Computed values

Calculations on the Rh (001)–TiN (110) interface with r2SCAN+rVV10 yield a separation work of 4.03 J m⁻², an adhesion energy W$_{ad}$ (capped at twice the metal's surface energy) of 4.03 J m⁻², a θ$_c$ of 71.9 deg and an equilibrium interface separation d$_{eq}$ of 1.97 Å.

Calculations on TiN (100) [Fm-3m] covered by Cu$_3$Sn (001) [Pmmn] with r2SCAN+rVV10 yield an ideal work of separation (W$_{sep}$) of 1.17 J m⁻², a smallest cross-interface atomic separation of 2.09 Å and a V$_{CPD}$ of 1.74 eV.

With r2SCAN+rVV10 with HSE06 band edges, we obtain for InSe (0001) [R3m] on MgO (100) [Fm-3m] a valence band offset E$_v$(InSe) − E$_v$(MgO) of 0.881 eV and a conduction band offset E$_c$(InSe) − E$_c$(MgO) of -4.69 eV.

Calculations on hcp Y [P63/mmc] with r2SCAN yield a magnetization M of 0.69 Bohr magnetons per atom.

With r2SCAN, we obtain for the cadmium beryllium telluride CdBe$_2$Te$_3$ [Cc] a magnetization M of 0.00 Bohr magnetons per atom.

With r2SCAN+rVV10 with HSE06 band edges, we obtain for La$_2$Si$_2$O$_7$ (011) [P2$_1$/c] on Ge (110) [Fd-3m] a valence band offset E$_v$(La$_2$Si$_2$O$_7$) − E$_v$(Ge) of -3.18 eV and a conduction band offset E$_c$(La$_2$Si$_2$O$_7$) − E$_c$(Ge) of 3.09 eV.

Calculations on the BScO$_3$/4H-SiC interface with r2SCAN with hybrid band edges (remark: a learned potential made the glass; this method failed a lab check: barrier for electrons) yield an electron barrier height of 1.55 eV.

With r2SCAN+rVV10 with HSE06 band edges, we obtain for P42/nmc HfO2(101) on P-3m1 CaCd2P2(0001) a valence band offset E$_v$(HfO$_2$) − E$_v$(CaCd$_2$P$_2$) of -3.80 eV and a conduction band offset E$_c$(HfO$_2$) − E$_c$(CaCd$_2$P$_2$) of 0.882 eV.

Calculations on CuGaS$_2$ (101) [I-42d] covered by Nb (110) [Im-3m] with r2SCAN+rVV10 (remark: this method failed a lab check: work of separation) yield an ideal work of separation (W$_{sep}$) of 2.57 J m⁻².

With r2SCAN+rVV10, we obtain for Cu (111) [Fm-3m] covered by CoSi (110) [P2$_1$3], fit 2 an ideal work of separation (W$_{sep}$) of 3.07 J m⁻², a smallest cross-interface atomic separation of 2.21 Å and a V$_{CPD}$ of 0.173 eV.

With r2SCAN+rVV10 with HSE06 band edges, we obtain for As$_2$Se$_3$ (010) [P2$_1$/c] on SrS (100) [Fm-3m] a valence band offset E$_v$(As$_2$Se$_3$) − E$_v$(SrS) of -0.0732 eV and a conduction band offset E$_c$(As$_2$Se$_3$) − E$_c$(SrS) of -1.52 eV.

Calculations on GeF$_2$ (101) [P2$_1$2$_1$2$_1$] covered by Ru (10-10) [P6$_3$/mmc] with r2SCAN+rVV10 (remark: this method failed a lab check: work of separation) yield an ideal work of separation (W$_{sep}$) of 1.69 J m⁻².

With r2SCAN+rVV10, we obtain for Fm-3m PbS(100) on I4/mmm K2UO4(001) an ideal work of separation (W$_{sep}$) of 0.534 J m⁻², a smallest cross-interface atomic separation of 2.90 Å and an interface dipole of 1.58 eV.

With r2SCAN+rVV10, we obtain for In$_2$Si$_2$O$_7$ (010) [C2/m] covered by Ni (111) [Fm-3m] (remark: this method failed a lab check: work of separation) an ideal work of separation (W$_{sep}$) of 1.97 J m⁻².

With r2SCAN+rVV10, we obtain for Sr$_3$V$_2$O$_8$ (0001) [R-3m] covered by In (101) [I4/mmm] (remark: this method failed a lab check: work of separation) an ideal work of separation (W$_{sep}$) of 0.487 J m⁻².

Calculations on InAs (110) [F-43m] covered by La$_2$O$_2$Te (103) [I4/mmm] with r2SCAN+rVV10 yield an ideal work of separation (W$_{sep}$) of 0.623 J m⁻², a smallest cross-interface atomic separation of 2.23 Å and an interface dipole of -0.996 eV.